compound & space group & theory & bulk modulus [GPa] \\
\hline
TlInPbBr$_2$I$_2$ & Cm, no. 8 & GGA-PBEsol & 17 \\